First-principles data

Q: What does r2SCAN give for Zr$_{2}$Se (P4/nmm)?
A: The bulk modulus of elasticity is 86.2 GPa.

Task: estimate the r²SCAN+rVV10 result for RbCuSe$_{4}$ (P2$_{1}$2$_{1}$2$_{1}$).
Answer: bulk modulus of elasticity 19.8 GPa